- NiAs-type platinum monobismuthide: DFT (r2SCAN) (remark: not checked against measurements) spin-summed Fermi surface area 30.9 Å⁻², Fermi velocity averaged over the Fermi surface 10.5 ×10⁵ m/s, Fermi-level DOS per atom 0.439 states/(eV atom)
- monoclinic zirconium(IV) oxide (space group #14), As substitutional on Zr, charge +1, atom: O with 1 As at 1.87 Å and 2 Zr at 2.11 Å, 1.9 Å from the defect: r2SCAN ΔSCF (remark: such values missed their lab check) ΔEB(O 1s) relative to the same site in the perfect lattice 0.85 eV, O 1s core-level shift with respect to the site-averaged pristine bulk value 0.63 eV, O 1s initial-state CLS vs. the equivalent site in defect-free bulk 0.81 eV, core-hole screening component of the oxygen 1s XPS chemical shift vs. the same crystallographic site in the defect-free crystal 0.04 eV
- isolated neutral S–Cu atom pair, vs. Ecm, classical scattering on the repulsive part of V(r), lowest state found: scalar-relativistic CCSD(T) (remark: not checked against measurements) momentum-transfer cross section at 100 eV 2.92 Å², momentum-transfer cross section at 300 eV 1.77 Å², momentum-transfer cross section at 1000 eV 0.939 Å²
- free-standing (110) slab of tetragonal (P42/nmc) HfO₂ with 6 cation layers, hkl in the 3.6 × 3.6 × 5.2 Å cell setting, 1 H₂O/26 Å² adsorbed on each face: r2SCAN+rVV10 (remark: not checked against measurements; it may have no barrier to the lower form; only metastable) absolute in-plane polar displacement of the cations with respect to the anions at mid-film 0.034 Å, magnitude of the relative cation–anion displacement along the surface normal in the middle of the slab 0.003 Å
- aqueous cleavage of the B-O bond of [B(OH)3-OH]⁻ by H2O2 (keeping its O-O bond), 3 additional explicit water molecules, 1 M etchant, dissociative pathway: DLPNO-CCSD(T)/CBS//B3LYP-D4 plus ωB97M-V/SMD solvation (remark: this method missed its lab check) Gibbs free energy of association of the separated reactants into the reactant complex at 25 °C 8.6 kJ mol⁻¹, Gibbs energy of the first transition state relative to the separated reactants (B-O breaks and H transfer, 25 °C) 55.0 kJ/mol, ΔG(intermediate) vs. separated reactants (bond broken, site left vacant, 25 °C) 14.6 kJ mol⁻¹, ΔG(separated reactants → transition state 2) for forming the B–O bond at 25 °C 40.7 kJ mol⁻¹, Gibbs free energy of the product complex relative to the separated reactants at 25 °C 0.8 kJ mol⁻¹
- the reaction CH3N(CH3)CHO* → CH3N(CH3)CO* + H* on Cu(111): RPBE//rev-vdW-DF2 (remark: the reactant is unbound in this method, so this means little) barrier height from the adsorbed reactant to the transition state 1.25 eV
- HfO₂ (polar orthorhombic Pca2₁) doped with Dy on 18.8% of the cation sublattice and charge-balanced by vacancies on 4.69% of O sites, mechanically free, single Hf₂₆Dy₆O₆₁ SQS, monodomain, long axis as 1, polarization as 3, sign of P taken from the fluorite reference: DFT (PBEsol) (remark: not checked against measurements; the polar phase is strongly distorted) 33 component of the piezoelectric strain tensor d -1.2 pm/V, 31 component of the piezoelectric strain tensor d 2.9 pm/V, 32 component of the piezoelectric strain tensor d -0.2 pm/V, 15 component of the piezoelectric strain tensor d 5.2 pm/V, 24 component of the piezoelectric strain tensor d 10.1 pm/V, thin-film piezoelectric coefficient d33,f along c, substrate-clamped -0.28 pm/V
- clean α-Al₂O₃(0001) surface, C atom (in C5H7O2; bonded to 3 H and C; one of 2 alike) of reacted acetylacetone (enol) (split into C5H7O2 (on Al) and H (on O)), surface concentration Γ = 0.73 nm⁻²: r2SCAN on r2SCAN+rVV10 geometries (remark: other products may be lower) atoms-in-molecules (AIM) charge on C in the ground state -0.04 e, final-state Bader charge of C, including the core-hole charge -1.14 e, core-hole-induced increase in the adsorbate's Bader electron count (overestimates CT) 0.09